According to HSE06 (relaxed in HSE06), interstitial O2 in an amorphous In–Ga–Zn oxide with atomic ratio In:Ga:Zn = 2:3:1 (remark: a learned potential made the glass; not checked against measurements, and a related check on crystals missed) has a standard deviation over sites beside voids of the transition level (0/-2) of 0.16 eV, a standard deviation over sites beside voids of the transition level (0/-1) of 0.23 eV and a standard deviation over sites beside voids of the transition level (-1/-2) of 0.25 eV.
According to PBE0-D3(BJ), the gas-phase reaction TaCl4Br → TaCl3Br + Cl has a Ta-Cl distance to the leaving ligand in the reactant of 2.313 Å, a total Wiberg-Mayer bond order to the leaving ligand of 0.96, a relaxed force constant of the bond that breaks of 226 N/m, a Bader charge on the leaving ligand in the reactant of -0.55 e and an electronic dissociation energy to unrelaxed fragments of 433 kJ/mol.
According to r²SCAN+rVV10//rev-vdW-DF2, NH2NH* on Ir(111) at an acac precoverage of 1.9 nm⁻² (1.61 nm² cell, acac: acetylacetonate) (remark: the same calculation in rev-vdW-DF2 missed its lab check on clean surfaces; the clean surface's cell may differ in width) has a change in adsorption energy from the clean surface (positive if weaker) of 0.36 eV.
At the DFT (r2SCAN) level, a chlorine substitutional on selenium complexed with a missing selenium atom in 2H-tungsten diselenide (P63/mmc, hexagonal) (polytype 2H, measured unit-cell dimensions, charge q = +1) (remark: such values missed their lab check, which had only other elements) shows an initial-state W 4f binding-energy shift from the perfect crystal (mean over 3 atoms 1.8 Å from the defect's centre) of 0.72 eV and an initial-state Se 3d binding-energy shift from the perfect crystal (mean over 12 atoms 3.6 Å from the defect's centre) of 0.48 eV.
According to rev-vdW-DF2, surface-bound HI on aluminum-terminated RuAl(100) (remark: this method missed its lab check on binding energies) has a harmonic free energy of adsorption at 10 Pa (200 °C) of 0.68 eV, a harmonic free energy of adsorption at 10 Pa (300 °C) of 0.89 eV and a harmonic free energy of adsorption at 10 Pa (400 °C) of 1.10 eV.
At the ωB97X-D3(BJ) level, gaseous AlHEt⁺ (singlet, cation of: ethylhydridoaluminium) shows a zero-point energy of 1.944 eV.
According to hybrid DFT (HSE06), GaN (wurtzite), Be content 25% and Sn content 25% of cation sites (0 GPa, Ga24Be12Sn12N48 quasirandom supercell, single configuration) (remark: the same calculation in r2SCAN+rVV10 missed its lab check) has an optical permittivity perpendicular to c of 5.46 and an optical permittivity along c of 5.61.
At the PBE0-D3(BJ)//ωB97X-D3(BJ) level, the formation of the Ru(NH2)2⁺/NH2⁻ ion pair in electron collisions with free Ru(NH2)3 molecules (remark: not checked against measurements) shows a thermochemical threshold energy at 0 K of 10.02 eV.
At the r²SCAN+rVV10 level, layered hexagonal (held flat) AlN with Lu on 8.33% of the cation sites (clamped to the wurtzite phase's (0001) plane at -1% biaxial strain, one quasi-random Al44Lu4N48 cell) (remark: the same calculation in HSE06 missed its lab check) shows a computed band gap (counting any defect levels) of 3.31 eV.
According to ωB97M-V//ωB97X-D3(BJ), FeI(CO)3⁻ formation by gas-phase elimination of atomic I from FeI2(CO)3⁻ (remark: not checked against measurements; a ground state's spin is unsure) has a dissociation energy at 0 K of 2.19 eV.
At the hybrid DFT (HSE06) level, In on Zr's site in HfZrO4 (Cmmm) (remark: a lower state may be missing; the carriers may be the host's own; a charge may not be stable; a further charge may be stable; not checked against measurements) shows a highest stable charge of 1 e.
According to r²SCAN + transition-state theory with a kT/h prefactor, an O vacancy near the interface of amorphous Al2O3 on amorphous InGa3Zn2O8 (5.1 Å into the amorphous Al2O3 from interface 2, total charge 0, reaction: the O vacancy + H2 → 2 H on its cations) (remark: one path at one site in one model; the reactants have a lower arrangement; not checked against measurements) has a log10 of the zero-point-corrected forward rate per second (at 125 °C) of 3.6 and a log10 of the zero-point-corrected forward rate per second (at 400 °C) of 7.6.
According to PBEsol on r²SCAN geometries, Zn_Ga at the (111) CTB in gallium antimonide (GaSb) (F-43m, cubic) (rotation-type twin, total supercell charge -1) (remark: not checked against measurements) has a segregation energy (on the site nearest the fault plane, negative if bound, from the side of the polar fault on which the guest's energy is lower) of 0.021 eV and a segregation energy (on the lowest site near the fault, negative if bound, from the side of the polar fault on which the guest's energy is lower) of 0.008 eV.
According to rev-vdW-DF2, the reaction Mo(N(CH3)2)* → Mo* + N(CH3)2* on Si-terminated tetragonal MoSi2(112) (remark: this method puts whole depositions too far uphill) has a reaction energy (each species adsorbed separately) of 0.32 eV.
At the rev-vdW-DF2 level, Sc2C3 (scandium carbide) (I-43d, cubic) (remark: has imaginary modes) shows a volume of 11.2 Å³ per atom.
At the HSE06 ΔSCF on r²SCAN+rVV10 geometries level, a C atom (bonded to H and 2 C; one of 5 alike) of intact adsorbed aniline on OH-terminated amorphous Al2O3 (7.2 OH nm⁻²) (at a coverage of 0.90/nm²) (remark: not checked against measurements; one small patch, and a learned potential made the glass; the surface is metastable, as it has a lower form) shows a core-level C 1s binding-energy shift (relative to C bonded to H and 2 C in gaseous aniline, 1.39 and 1.40 Å from its heavy neighbours) of 0.35 eV.